We ran GFN1-xTB (tight binding) on Ge3Si [P3m1] (-4.5% biaxial strain in the (0001) plane) and found that its energy relative to the unstrained cell is 51.57 meV/atom and its mean in-plane stress, positive in tension is -8.132 GPa. We ran PET-OMat-S (machine-learned potential) on C15 Mo2Zr (+2.4% biaxial strain in the (001) plane, other dimensions held) and found that its energy relative to the unstrained cell is 25.20 meV/atom and its mean in-plane stress, positive in tension is 8.775 GPa. We ran PBEsol+D3(BJ) on α′-InAg3 (-1.5% biaxial strain in the (001) plane) (remark: doubtful: the k-mesh, or the interpolation on it, may be too coarse) and found that its energy relative to the unstrained cell is 0.323 meV/atom and its mean in-plane stress, positive in tension is -0.823 GPa. When zincblende CdTe (-0.5% biaxial strain in the (110) plane) is calculated with PET-OMAD-S (machine-learned potential), the energy relative to the unstrained cell is 0.330 meV/atom and the mean in-plane stress, positive in tension is -0.315 GPa. We ran PET-OMAD-S (machine-learned potential) on B2 AlRu [No. 221] (-1% biaxial strain in the (001) plane) and found that its energy relative to the unstrained cell is 2.314 meV/atom and its mean in-plane stress, positive in tension is -2.890 GPa. When 2H-AlN (+2% uniaxial strain along [11-20]) is calculated with PET-OMAD-S (machine-learned potential), the energy relative to the unstrained cell is 3.893 meV/atom and the uniaxial stress, positive in tension is 5.813 GPa. When hexagonal Li3P [No. 194] (+1% biaxial strain in the (11-20) plane) is calculated with PET-OMat-S (machine-learned potential), the energy relative to the unstrained cell is 0.916 meV/atom and the mean in-plane stress, positive in tension is 0.985 GPa. When A15 SnNb3 [No. 223] (+1.5% biaxial strain in the (001) plane, other dimensions held) is calculated with PET-OMAD-S (machine-learned potential), the energy relative to the unstrained cell is 8.549 meV/atom and the mean in-plane stress, positive in tension is 4.841 GPa. When L12 Al3Sc [No. 221] (-4.5% biaxial strain in the (110) plane) is calculated with PET-OMAD-S (machine-learned potential), the energy relative to the unstrained cell is 45.32 meV/atom and the mean in-plane stress, positive in tension is -10.22 GPa. When Al2AsSb [No. 115] (+2.4% uniaxial strain along [001], other dimensions held) is calculated with PET-OMat-S (machine-learned potential), the energy relative to the unstrained cell is 4.073 meV/atom and the uniaxial stress, positive in tension is 2.029 GPa. When Cu2BaSe2 [No. 139] (-1.5% biaxial strain in the (001) plane, other dimensions held) is calculated with DFT-PBE, the energy relative to the unstrained cell is 4.271 meV/atom and the mean in-plane stress, positive in tension is -2.059 GPa. When D022 Al3Ta (-3.6% biaxial strain in the (110) plane, other dimensions held) is calculated with EAM (force field), the energy relative to the unstrained cell is 38.26 meV/atom and the mean in-plane stress, positive in tension is -10.93 GPa. We ran EAM (force field) on fcc Pt (-1.5% biaxial strain in the (001) plane) and found that its energy relative to the unstrained cell is 2.068 meV/atom and its mean in-plane stress, positive in tension is -1.557 GPa. When zinc-blende GaAs [F-43m] (+1.2% uniaxial strain along [110]) is calculated with DFT (r2SCAN), the energy relative to the unstrained cell is 1.193 meV/atom and the uniaxial stress, positive in tension is 1.383 GPa. When AlBaSiH [No. 156] (-2.4% uniaxial strain along [0001], other dimensions held) is calculated with DFT-PBEsol, the energy relative to the unstrained cell is 2.524 meV/atom and the uniaxial stress, positive in tension is -1.597 GPa. When hexagonal close-packed Ag (+1% uniaxial strain along [1-100]) is calculated with CHGNet 0.3.0 (machine-learned potential), the energy relative to the unstrained cell is 0.264 meV/atom and the uniaxial stress, positive in tension is 0.493 GPa. When rocksalt NaCl [No. 225] (-0.75% biaxial strain in the (001) plane) is calculated with DFT (r2SCAN), the energy relative to the unstrained cell is 1.025 meV/atom and the mean in-plane stress, positive in tension is -0.554 GPa. When AlScN2 [No. 115] (+2% biaxial strain in the (001) plane) is calculated with DFT-PBE, the energy relative to the unstrained cell is 5.141 meV/atom and the mean in-plane stress, positive in tension is 3.187 GPa. We ran SCAN on delafossite InAgO2 [No. 166] (-0.5% biaxial strain in the (0001) plane) and found that its energy relative to the unstrained cell is 0.898 meV/atom and its mean in-plane stress, positive in tension is -1.177 GPa. When Ga [No. 64] (-0.5% uniaxial strain along [100]) is calculated with DFT-PBEsol (remark: doubtful: the k-mesh, or the interpolation on it, may be too coarse), the energy relative to the unstrained cell is 0.104 meV/atom and the uniaxial stress, positive in tension is -0.167 GPa. When wurtzite GaN [No. 186] (-2% uniaxial strain along [0001]) is calculated with DFT-PBEsol, the energy relative to the unstrained cell is 5.000 meV/atom and the uniaxial stress, positive in tension is -6.992 GPa. When zincblende BN (+3% uniaxial strain along [110], other dimensions held) is calculated with PET-OMat-S (machine-learned potential), the energy relative to the unstrained cell is 13.29 meV/atom and the uniaxial stress, positive in tension is 23.77 GPa. When NbTa2N3 [No. 155] (+3.6% biaxial strain in the (0001) plane, other dimensions held) is calculated with DFT (r2SCAN), the energy relative to the unstrained cell is 68.32 meV/atom and the mean in-plane stress, positive in tension is 26.18 GPa. We ran DFT-PBE on rocksalt LiF (+1.5% uniaxial strain along [001]) and found that its energy relative to the unstrained cell is 0.525 meV/atom and its uniaxial stress, positive in tension is 1.293 GPa. We ran PET-OMat-S (machine-learned potential) on CrB-type NbB [Cmcm] (+2.25% shear strain between [010] and [001]) and found that its energy relative to the unstrained cell is 3.070 meV/atom and its shear stress is 3.798 GPa. When Al3P2Sb [No. 119] (+1.6% biaxial strain in the (001) plane) is calculated with PET-OMat-S+D3(BJ) (machine-learned potential), the energy relative to the unstrained cell is 3.364 meV/atom and the mean in-plane stress, positive in tension is 1.403 GPa. When Pd [No. 225] (+1.12% shear strain between [110] and [001]) is calculated with PET-OMAD-S (machine-learned potential), the energy relative to the unstrained cell is 0.373 meV/atom and the shear stress is 0.731 GPa. We ran PET-MAD-S 1.6+D3(BJ) (machine-learned potential) on half-Heusler HfPtGe [F-43m] (+2.4% uniaxial strain along [001], other dimensions held) and found that its energy relative to the unstrained cell is 6.943 meV/atom and its uniaxial stress, positive in tension is 4.705 GPa. When LaB6 [Pm-3m] (-2.4% biaxial strain in the (001) plane) is calculated with PET-OMat-S (machine-learned potential), the energy relative to the unstrained cell is 18.38 meV/atom and the mean in-plane stress, positive in tension is -12.83 GPa. We ran GFN1-xTB (tight binding) on zinc-blende BeSe [F-43m] (+1.2% uniaxial strain along [110]) and found that its energy relative to the unstrained cell is 1.286 meV/atom and its uniaxial stress, positive in tension is 2.007 GPa. We ran GFN1-xTB (tight binding) on zincblende BP [No. 216] (+0.5% uniaxial strain along [111]) and found that its energy relative to the unstrained cell is 0.334 meV/atom and its uniaxial stress, positive in tension is 1.791 GPa. We ran DFT-PBEsol on cubic CdF2 (-3% uniaxial strain along [001]) and found that its energy relative to the unstrained cell is 5.695 meV/atom and its uniaxial stress, positive in tension is -4.463 GPa.